Crystal  Space group  System  Method  Result  measured
beryllium molybdenum oxide Be35MoO36  No. 156  -  r2SCAN meta-GGA  theoretical density 3.21 g cm⁻³; crystal binding energy relative to isolated atoms 6.19 eV per atom  -
stannite Cu2BeSnS4  -  -  r2SCAN+rVV10  theoretical density 4.39 g cm⁻³; E_compound − E_competing phases 25 meV atom⁻¹; crystal binding energy relative to isolated atoms 4.11 eV per atom  -
Hg4Zn8O11(OH)  P1  no spin  r2SCAN meta-GGA  theoretical density 7.71 g cm⁻³; crystal binding energy relative to isolated atoms 3.11 eV per atom; Fermi-level density of states 0.065 per eV per atom  -
ordered Rb0.25Na0.75Ag2  No. 156  -  r2SCAN meta-GGA  theoretical density 6.38 g cm⁻³; E_compound − E_competing phases 49 meV atom⁻¹; crystal binding energy relative to isolated atoms 2.25 eV per atom; Fermi-level density of states 0.28 per eV per atom  -
Ca-Cd compound CaCd3  No. 62  -  r2SCAN meta-GGA  theoretical density 6.35 g cm⁻³; crystal binding energy relative to isolated atoms 1.63 eV per atom; Fermi-level density of states 0.453 per eV per atom  -
antiperovskite Ca3SnN  -  -  r2SCAN meta-GGA  theoretical density 3.60 g cm⁻³; E_compound − E_competing phases -2 meV atom⁻¹; crystal binding energy relative to isolated atoms 3.81 eV per atom; Fermi-level density of states 0.60 per eV per atom  -
strontium gold oxide SrAuO2  No. 12  -  r2SCAN meta-GGA  theoretical density 8.31 g cm⁻³; E_compound − E_competing phases 49 meV atom⁻¹; crystal binding energy relative to isolated atoms 4.41 eV per atom  -
BaMg2Sb2  P-3m1  -  r2SCAN+rVV10  theoretical density 4.44 g cm⁻³; E_compound − E_competing phases -112 meV atom⁻¹; crystal binding energy relative to isolated atoms 3.25 eV per atom  density = 4.47 g/cm³ (Al2CaSi2 type, X-ray density)
Y-Pd-Ga compound YPd3Ga2  No. 191  -  r2SCAN meta-GGA  theoretical density 8.67 g cm⁻³; E_compound − E_competing phases 49 meV atom⁻¹; crystal binding energy relative to isolated atoms 4.49 eV per atom; Fermi-level density of states 0.53 per eV per atom  -
In2GeSe2  No. 164  -  r2SCAN+rVV10  theoretical density 5.42 g cm⁻³; E_compound − E_competing phases 6 meV atom⁻¹; crystal binding energy relative to isolated atoms 3.47 eV per atom  -
Na7LiSr8Mn8H48  No. 8  -  r2SCAN meta-GGA  theoretical density 2.80 g cm⁻³; E_compound − E_competing phases 2 meV atom⁻¹; crystal binding energy relative to isolated atoms 2.59 eV per atom  -
Rb3ScV2O8  P-3m1  -  r2SCAN+rVV10  theoretical density 3.90 g cm⁻³; E_compound − E_competing phases -32 meV atom⁻¹; crystal binding energy relative to isolated atoms 5.61 eV per atom  -
Y5Co2B6  R-3m  -  r2SCAN+rVV10  theoretical density 5.35 g cm⁻³; E_compound − E_competing phases -14 meV atom⁻¹; crystal binding energy relative to isolated atoms 5.88 eV per atom; Fermi-level density of states 0.36 per eV per atom  -
CaLaZnNbO6  No. 7  spin polarisation off  r2SCAN meta-GGA  theoretical density 5.79 g cm⁻³; crystal binding energy relative to isolated atoms 6.12 eV per atom  -
hexagonal C40 TiSi2  -  -  r2SCAN meta-GGA  theoretical density 4.12 g cm⁻³; E_compound − E_competing phases 38 meV atom⁻¹; crystal binding energy relative to isolated atoms 5.18 eV per atom; Fermi-level density of states 0.39 per eV per atom  TiSi2 (C54, Fddd): density = 4.04 g/cm³
Th3P4-type La3Te4  -  -  r2SCAN meta-GGA  theoretical density 6.72 g cm⁻³; E_compound − E_competing phases 16 meV atom⁻¹; crystal binding energy relative to isolated atoms 4.84 eV per atom; Fermi-level density of states 0.93 per eV per atom  -
Er-Ru-Hg compound Er4RuHg  No. 216  -  r2SCAN+rVV10  theoretical density 11.13 g cm⁻³; E_compound − E_competing phases 12 meV atom⁻¹; Fermi-level density of states 0.68 per eV per atom  -
LaCu4Al  Cmmm  -  r2SCAN meta-GGA  theoretical density 7.17 g cm⁻³; E_compound − E_competing phases -4 meV atom⁻¹; crystal binding energy relative to isolated atoms 4.13 eV per atom; Fermi-level density of states 0.48 per eV per atom  -
calcium magnesium iridium oxide Ca7MgIr16O48  No. 2  -  r2SCAN meta-GGA  theoretical density 7.57 g cm⁻³; crystal binding energy relative to isolated atoms 5.08 eV per atom  -
Ca3CuAg  P21/m  -  r2SCAN meta-GGA  theoretical density 3.47 g cm⁻³; E_compound − E_competing phases 13 meV atom⁻¹; crystal binding energy relative to isolated atoms 2.77 eV per atom; Fermi-level density of states 0.62 per eV per atom  -
barium tin oxide BaSn3O4  No. 190  -  r2SCAN+rVV10  theoretical density 6.10 g cm⁻³; E_compound − E_competing phases 48 meV atom⁻¹; crystal binding energy relative to isolated atoms 4.92 eV per atom  -
Nb5Sb4  I4/m  -  r2SCAN+rVV10  theoretical density 8.29 g cm⁻³; E_compound − E_competing phases -15 meV atom⁻¹; crystal binding energy relative to isolated atoms 5.39 eV per atom; Fermi-level density of states 0.45 per eV per atom  density = 8.17 g/cm³
manganese zirconium nitride MnZr23N12  No. 25  spin polarisation off  r2SCAN meta-GGA  theoretical density 6.76 g cm⁻³; crystal binding energy relative to isolated atoms 6.61 eV per atom; Fermi-level density of states 0.424 per eV per atom  -
NdBiOS2  No. 129  -  r2SCAN+rVV10  theoretical density 6.48 g cm⁻³; E_compound − E_competing phases 16 meV atom⁻¹  -